Formula	Space group	Case	Method	Remark	Result
LiScPdSn	F-43m	-	HSE	-	calculated band gap 0.60 eV
(110)-oriented NaBa2O6I surface	Fm-3m	film thickness 8.8 Å	PBEsol+D3	-	ionization potential 5.27 eV
B2 PdCu	Pm-3m	-	vdW-DF2	-	density of states within about 0.4 eV of the Fermi level 1.127 states/eV per atom
(10-10)-oriented ordered Na0.5Li0.5NbSe2 surface	P-3m1	film thickness 9.1 Å	GGA-PBEsol	-	calculated band gap 0.00 eV
TaW2Mo	F-43m	(110) surface, 11.2 Å film	HISS+SOC	-	work function 4.92 eV
LiTl2TiCl6	-	(10-10) film, about 12 Å thick (on the ordered crystal's own axes), with I for the outermost Cl	GGA-PBEsol	-	calculated band gap 0.00 eV
HfTi2Fe3IrRh2Ga3	Cm	-	DFT-LDA	-	density of states within about 0.4 eV of the Fermi level 0.331 states/eV per atom
Mn6Al11Tl	P-1	large pair separation	HSE03	not the ground state; doubtful: it includes the strain energy of another functional's geometry	interaction energy of the pair (negative for attraction) -0.102 eV
(11-20)-oriented RbAuTe surface	P6_3/mmc	film thickness 9.4 Å	MGGAC	-	calculated band gap 2.72 eV
SrZnCl4	I4_1/a	-	SG4	-	calculated smallest direct gap 4.304 eV
Ti2AlC MAX phase	-	sulfur incorporated on the carbon sublattice (S_{C}), 1 in every 8 substituted	GGA-PBEsol	-	density of states within about 0.4 eV of the Fermi level 0.433 states/eV per atom
NiPS	P2_1/c	-	r²SCAN	-	density of states within about 0.4 eV of the Fermi level 0.562 states/eV per atom
(100)-oriented Ca2HfO4 surface	Pbam	film thickness 5.7 Å	HSE	-	mean distance to the nearest neighbour 2.103 Å; distance between the film's outermost nuclei 4.762 Å; shortest distance between two atoms 1.967 Å
(001)-oriented ordered Sr0.8Ca0.2O surface	I4/m	film thickness 10.1 Å	SCAN+rVV10	-	calculated band gap 2.90 eV
Hf2Nb2VC5	R-3m	neutral carbon vacancy defect (Va_{C}) (next to 6 Hf), 40 atoms per supercell, pure elements as reference	PET-OMAD-S (machine-learned potential)	-	formation energy 1.71 eV
TaIrO4	C2/m	-	DFT-LDA	doubtful: it includes the strain energy of another functional's geometry	formation energy -2.10 eV/atom
(100)-oriented ordered Ga0.5Al0.5Sb surface	Pmn2_1	film thickness 13.0 Å	GW (G0W0@r2SCAN)	-	calculated band gap 1.65 eV
Ga2Se2Te	I4_1md	germanium incorporated on the gallium sublattice (Ge_{Ga}), 1 in every 16 substituted	HSE	-	calculated widest gap near the Fermi level 0.927 eV; calculated gap between filled and empty levels 0.677 eV; net spin moment of the cell 1 μB; largest spin moment on one atom 0.206 μB
dizirconium silicide (Zr2Si)	I4/mcm	iridium incorporated on the zirconium sublattice (Ir_{Zr}), 1 in every 16 substituted	TM	doubtful: it includes the strain energy of another functional's geometry	substitution energy 0.83 eV
ordered WS1.5Te0.5	P2/m	2D sheet, 1-layer-thick film	r2SCAN+D3(BJ)	doubtful	ionization potential 5.00 eV
magnesium dicarbide (MgC2)	P4_2/mnm	iron incorporated on the magnesium sublattice (Fe_{Mg}), 1 in every 16 substituted	r2SCAN+rVV10	-	substitution energy 2.54 eV
Zr6AuSn2	P31m	neutral antisite tin on the zirconium sublattice (Sn_{Zr}) (4-fold site), supercell of 27 atoms	GGA-PBEsol	-	density of states within about 0.4 eV of the Fermi level 0.858 states/eV per atom
C15 TaV2	Fd-3m	magnesium incorporated on the tantalum sublattice (Mg_{Ta}), 1 in every 8 substituted	HSE	-	substitution energy 2.29 eV
TiFe4In	F-43m	scandium incorporated on the titanium sublattice (Sc_{Ti}), 1 in every 4 substituted	r²SCAN	doubtful	substitution energy 0.10 eV